Computed values

r²SCAN on r²SCAN+rVV10 geometries gives the reaction B-O + HCl → B-Cl + H-O of one molecule with one B-O bond in BSG dielectric containing four boron atoms per 15 silicon atoms (represented by Si<sub>30</sub>B<sub>8</sub>O<sub>72</sub>) (at one 1.36 Å bond picked as typical, with the attacked B bonded to 3 O, and the leaving O to 1 B and 1 Si at an angle of 143° to the bond) (remark: barely checked against measurements; the glass is a bond-switching model; probably about 0.2 eV too low, to judge by coupled cluster on molecules; the highest of 2 saddles) a reaction barrier measured from the free molecule and the empty glass of 1.23 eV and a barrier to reaction from the molecule's energetically most favourable state beside the bond of 1.07 eV.
r²SCAN+rVV10 gives the reaction Ga-O + H2 → Ga-H + H-O of one molecule with one Ga-O bond in amorphous-phase Ga<sub>2</sub>O<sub>3</sub> (at one 1.92 Å bond picked as typical, with the attacked Ga bonded to 5 O, and the leaving O to 3 Ga at angles of 113° and 115° to the bond) (remark: barely checked against measurements; a learned potential made the glass; probably about 0.2 eV too low, to judge by coupled cluster on molecules; the search is unsure in glasses with a metal; reducing the cations instead may be far more favourable; a higher saddle may lie on the way) a reaction barrier measured from the free molecule and the empty glass of 2.15 eV and a barrier to reaction from the molecule's energetically most favourable state beside the bond of 1.53 eV.
r²SCAN on r²SCAN+rVV10 geometries predicts that the reaction Sn-O + NH3 → Sn-NH2 + H-O of one molecule with one Sn-O bond in amorphous-phase ZnSnO<sub>3</sub> (at one 2.06 Å bond picked as typical, with the attacked Sn bonded to 6 O, and the leaving O to 2 Zn and 2 Sn at angles of 91°, 98° and 104° to the bond) (remark: barely checked against measurements; a learned potential made the glass; other bonds change too; probably about 0.2 eV too low, to judge by coupled cluster on molecules; the search is unsure in glasses with a metal; the attacked bond doesn't fully break; includes a lasting rearrangement of the glass) has a reaction barrier measured from the free molecule and the empty glass of 2.39 eV.
rev-vdW-DF2//r²SCAN+rVV10 gives the etch step (*Si)GeCl3 + Cl(g) → *Si• + GeCl4(g) (Cl• breaking the last Ge-Si back bond, from the Ge side; once the site has reacted with 2 Cl2) on Si<sub>0.5</sub>Ge<sub>0.5</sub>(100)-2×1 capped with one Cl per dimer atom (at a site where one Ge atom starts bonded to Cl at 2.17, Cl at 2.18, Cl at 2.19, Si at 2.53 Å, 1.22 nm² cell) (remark: r2SCAN+rVV10 missed its lab check on barriers; a lower path may exist; includes the strain of a crowded layer; one random arrangement of the alloy; semilocal DFT tends to lower or remove radicals' barriers; without the halogen atom's spin-orbit coupling) a TS energy relative to separated reactants of -0.16 eV.
r²SCAN on r²SCAN+rVV10 geometries predicts that the reaction Ge-O + HBr → Ge-Br + H-O of one molecule with one Ge-O bond in amorphous GeO2 (at one 1.74 Å bond picked for a low transition state, with the attacked Ge bonded to 4 O, and the leaving O to 2 Ge at an angle of 131° to the bond) (remark: barely checked against measurements; a learned potential made the glass; probably about 0.2 eV too low, to judge by coupled cluster on molecules; the attacked bond doesn't fully break; a higher saddle may lie on the way) has a reaction barrier measured from the free molecule and the empty glass of 0.25 eV and a barrier to reaction from the molecule's energetically most favourable state beside the bond of 0.15 eV.
RPBE//r²SCAN+rVV10 gives the etch step (*Si)SiI3 + I(g) → *Si• + SiI4(g) (I• breaking the last Si-Si back bond; once the site has reacted with 2 HI) on Si(111), with one H on each top Si atom (1.15 nm² cell) (remark: r2SCAN+rVV10 missed its lab check on barriers; its electronic state is in doubt; other bonds change too; semilocal DFT tends to lower or remove radicals' barriers; the path was followed in a higher electronic state; without the halogen atom's spin-orbit coupling) a TS energy relative to separated reactants of 0.80 eV.
r²SCAN+rVV10 predicts that the reaction Ga-O + NH3 → Ga-NH2 + H-O of one molecule with one Ga-O bond in amorphous-phase InGaZnO<sub>4</sub> (lowest found in a search over such bonds) (remark: barely checked against measurements; a learned potential made the glass; probably about 0.2 eV too low, to judge by coupled cluster on molecules; the search is unsure in glasses with a metal) has a reaction barrier measured from the free molecule and the empty glass of 0.17 eV.
rev-vdW-DF2 on r²SCAN+rVV10 geometries predicts that the reaction Si-O + NH3 → Si-NH2 + H-O of one molecule with one Si-O bond in amorphous-phase La<sub>2</sub>Si<sub>2</sub>O<sub>7</sub> (at one 1.71 Å bond picked as typical, with the attacked Si bonded to 4 O, and the leaving O to 2 Si and 1 La at angles of 88° and 127° to the bond) (remark: barely checked against measurements; a learned potential made the glass; other bonds change too; probably about 0.2 eV too low, to judge by coupled cluster on molecules; the search is unsure in glasses with a metal; the highest of 2 saddles; includes a lasting rearrangement of the glass; a higher saddle may lie on the way) has a reaction barrier measured from the free molecule and the empty glass of 2.04 eV.
r²SCAN+rVV10 predicts that the reaction Si-O + HBr → Si-Br + H-O of one molecule with one Si-O bond in amorphous MgSiO3 (at one 1.64 Å bond picked for a low transition state, with the attacked Si bonded to 4 O, and the leaving O to 1 Si and 2 Mg at angles of 116° and 134° to the bond) (remark: barely checked against measurements; a learned potential made the glass; other bonds change too; probably about 0.2 eV too low, to judge by coupled cluster on molecules; the search is unsure in glasses with a metal; the highest of 2 saddles; a higher saddle may lie on the way) has a reaction barrier measured from the free molecule and the empty glass of 1.06 eV.
rev-vdW-DF2 on r²SCAN+rVV10 geometries gives the reaction Si-C + HCl → Si-Cl + H-C of one molecule with one Si-C bond in hydrogenated amorphous SiC with 42 atomic percent hydrogen (simulated as Si<sub>40</sub>C<sub>44</sub>H<sub>60</sub>) (lowest found in a search over such bonds) (remark: barely checked against measurements; the glass is a bond-switching model; probably about 0.2 eV too low, to judge by coupled cluster on molecules; the molecule may have easier ways to react) a reaction barrier measured from the free molecule and the empty glass of 0.45 eV.
PBE0-D3(BJ) on r²SCAN+rVV10 geometries gives the reaction Ta-O + CH3OH → Ta-OCH3 + H-O of one molecule with one Ta-O bond in amorphous-phase Ta<sub>2</sub>O<sub>5</sub> (at one 2.03 Å bond picked as typical, with the attacked Ta bonded to 6 O, and the leaving O to 3 Ta at angles of 130° and 135° to the bond) (remark: barely checked against measurements; a learned potential made the glass; other bonds change too; probably about 0.2 eV too low, to judge by coupled cluster on molecules; the search is unsure in glasses with a metal; the attacked bond doesn't fully break) a reaction barrier measured from the free molecule and the empty glass of 2.26 eV.
r²SCAN on r²SCAN+rVV10 geometries gives the reaction B-C + CH3OH → B-OCH3 + H-C of one molecule with one B-C bond in amorphous Si<sub>28</sub>B<sub>24</sub>N<sub>54</sub>C<sub>8</sub>H<sub>10</sub> cell representing SiBCN with 8 at.% H (at one 1.53 Å bond picked for a low transition state, with the attacked B bonded to 2 N and 1 C, and the leaving C to 2 B and 2 Si at angles of 86°, 113° and 129° to the bond) (remark: barely checked against measurements; the glass is a bond-switching model; this glass's gap and easiest reactions may be those of defects; probably about 0.2 eV too low, to judge by coupled cluster on molecules) a reaction barrier measured from the free molecule and the empty glass of 1.46 eV and a barrier to reaction from the molecule's energetically most favourable state beside the bond of 1.53 eV.
PBE0-D3(BJ) on r²SCAN+rVV10 geometries gives the reaction Si-C + H2 → Si-H + H-C of one molecule with one Si-C bond in Si<sub>46</sub>N<sub>32</sub>C<sub>26</sub>H<sub>28</sub> model of a-SiCN:H at 21 at% H (at one 1.9 Å bond picked as typical, with the attacked Si bonded to 3 N and 1 C, and the leaving C to 1 H and 3 Si at angles of 87°, 123° and 136° to the bond) (remark: barely checked against measurements; the glass is a bond-switching model; other bonds change too; this glass's gap and easiest reactions may be those of defects; probably about 0.2 eV too low, to judge by coupled cluster on molecules) a reaction barrier measured from the free molecule and the empty glass of 2.88 eV and a barrier to reaction from the molecule's energetically most favourable state beside the bond of 2.82 eV.
rev-vdW-DF2 on r²SCAN+rVV10 geometries gives the reaction Se-Se + CH3OH → Se-OCH3 + H-Se of one molecule with one Se-Se bond in amorphous-phase GeSe<sub>2</sub> (lowest found in a search over such bonds) (remark: barely checked against measurements; a learned potential made the glass; probably about 0.2 eV too low, to judge by coupled cluster on molecules; a higher saddle may lie on the way) a reaction barrier measured from the free molecule and the empty glass of 1.24 eV.
HSE06-D3(BJ)//r²SCAN+rVV10 gives the etch step (*N)2SiF2 + HF(g) + HF(g) → (*N)SiF3 + *NH + HF(g) (HF breaking the Si-N back bond, with a second HF as the proton's relay; once the site has reacted with 1 HF) on amorphous Si3N4 with 4.3 NH2 and 4.3 NH per nm² (at the Si that starts bonded to F at 1.59, F at 1.60, N at 1.71 and N at 1.73 Å, whose 1.71 Å bond breaks, 1.16 nm² cell) (remark: r2SCAN+rVV10 missed its lab check on barriers; a higher saddle may lie on the way; its edge-sharing tetrahedra may be unusually reactive; one patch of a glass that a learned potential made; one site of one small amorphous model; the surface is metastable, as it has a lower form) a barrier height relative to the separated reactants of -0.20 eV and a backward barrier from the surface-bound products of 1.18 eV.
rev-vdW-DF2 on r²SCAN+rVV10 geometries gives the reaction Si-C + CH3OH → Si-OCH3 + H-C of one molecule with one Si-C bond in silicon oxycarbide (amorphous, 9 at% C, 0 at% H, model formula Si<sub>42</sub>C<sub>10</sub>O<sub>64</sub>) (at one 1.94 Å bond picked for a low transition state, with the attacked Si bonded to 3 O and 1 C, and the leaving C to 4 Si at angles of 106°, 110° and 114° to the bond) (remark: barely checked against measurements; the glass is a bond-switching model; probably about 0.2 eV too low, to judge by coupled cluster on molecules) a reaction barrier measured from the free molecule and the empty glass of 0.49 eV and a barrier to reaction from the molecule's energetically most favourable state beside the bond of 1.16 eV.
PBE0-D3(BJ) on r²SCAN+rVV10 geometries predicts that the reaction Ge-Ge + HF → Ge-F + H-Ge of one molecule with one Ge-Ge bond in amorphous-phase GeSe (at one 2.59 Å bond picked for a low transition state, with the attacked Ge bonded to 2 Se and 1 Ge, and the leaving Ge to 3 Se and 1 Ge at angles of 107°, 116° and 122° to the bond) (remark: barely checked against measurements; a learned potential made the glass; probably about 0.2 eV too low, to judge by coupled cluster on molecules) has a reaction barrier measured from the free molecule and the empty glass of 0.64 eV and a barrier to reaction from the molecule's energetically most favourable state beside the bond of 0.70 eV.
r²SCAN+rVV10 gives the etch step (*Ge)GeBr3 + Br(g) → *Ge• + GeBr4(g) (Br• breaking the last Ge-Ge back bond; once the site has reacted with 2 HBr) on Ge(111), with one H on each top Ge atom (1.25 nm² cell) (remark: this method missed its lab check on barriers; a barrierless path may exist; its electronic state is in doubt; semilocal DFT tends to lower or remove radicals' barriers; without the halogen atom's spin-orbit coupling) a TS energy relative to separated reactants of 0.08 eV.
PBE0-D3(BJ) on r²SCAN+rVV10 geometries gives the reaction As-As + H2 → As-H + H-As of one molecule with one As-As bond in amorphous-phase As<sub>2</sub>Se<sub>3</sub> (at one 2.51 Å bond picked for a low transition state and as typical, with the attacked As bonded to 1 Se and 2 As, and the leaving As to 2 Se and 1 As at angles of 89° and 107° to the bond) (remark: barely checked against measurements; a learned potential made the glass; other bonds change too; probably about 0.2 eV too low, to judge by coupled cluster on molecules) a reaction barrier measured from the free molecule and the empty glass of 1.99 eV and a barrier to reaction from the molecule's energetically most favourable state beside the bond of 1.98 eV.
r²SCAN+rVV10 predicts that the reaction Si-O + H2S → Si-SH + H-O of one molecule with one Si-O bond in Si<sub>32</sub>C<sub>16</sub>O<sub>48</sub>H<sub>32</sub> model of organosilicate glass (SiCOH) in which one bridge in four is CH<sub>2</sub> (mean over 3 typical bonds) (remark: barely checked against measurements; the glass is a bond-switching model; probably about 0.2 eV too low, to judge by coupled cluster on molecules; at some sites the attacked bond doesn't fully break) has a reaction barrier measured from the free molecule and the empty glass of 2.24 eV and a barrier to reaction from the molecule's energetically most favourable state beside the bond of 2.47 eV.
r²SCAN on r²SCAN+rVV10 geometries gives the reaction Si-Si + HCl → Si-Cl + H-Si of one molecule with one Si-Si bond in amorphous SiOₓ with x = 1.75 (modelled as Si40O70) (at one 2.38 Å bond picked as typical, with the attacked Si bonded to 3 O and 1 Si, and the leaving Si to 3 O and 1 Si at angles of 107°, 108° and 118° to the bond) (remark: barely checked against measurements; the glass is a bond-switching model; other bonds change too; probably about 0.2 eV too low, to judge by coupled cluster on molecules) a reaction barrier measured from the free molecule and the empty glass of 1.75 eV and a barrier to reaction from the molecule's energetically most favourable state beside the bond of 1.56 eV.
rev-vdW-DF2 on r²SCAN+rVV10 geometries gives the reaction Zr-O + CH3OH → Zr-OCH3 + H-O of one molecule with one Zr-O bond in amorphous-phase ZrO<sub>2</sub> (at one 2.18 Å bond picked for a low product, with the attacked Zr bonded to 6 O, and the leaving O to 4 Zr at angles of 100°, 103° and 106° to the bond) (remark: barely checked against measurements; a learned potential made the glass; other bonds change too; probably about 0.2 eV too low, to judge by coupled cluster on molecules; the search is unsure in glasses with a metal; the attacked bond doesn't fully break) a reaction barrier measured from the free molecule and the empty glass of 1.88 eV and a barrier to reaction from the molecule's energetically most favourable state beside the bond of 1.39 eV.
r²SCAN+rVV10 gives the reaction Hf-O + H2 → Hf-H + H-O of one molecule with one Hf-O bond in amorphous-phase HfAl<sub>2</sub>O<sub>5</sub> (lowest found in a search over such bonds) (remark: barely checked against measurements; a learned potential made the glass; probably about 0.2 eV too low, to judge by coupled cluster on molecules; the search is unsure in glasses with a metal; the attacked bond doesn't fully break) a reaction barrier measured from the free molecule and the empty glass of 1.30 eV.
PBE0-D3(BJ) on r²SCAN+rVV10 geometries gives the reaction P=O + HCl → P(Cl)-OH of one molecule with one P=O bond in B- and P-doped silica glass with B:P:Si = 3:2:14 (simulated as Si<sub>28</sub>B<sub>6</sub>P<sub>4</sub>O<sub>75</sub>) (lowest found in a search over such bonds) (remark: barely checked against measurements; the glass is a bond-switching model; probably about 0.2 eV too low, to judge by coupled cluster on molecules; the molecule may have easier ways to react) a reaction barrier measured from the free molecule and the empty glass of 0.61 eV.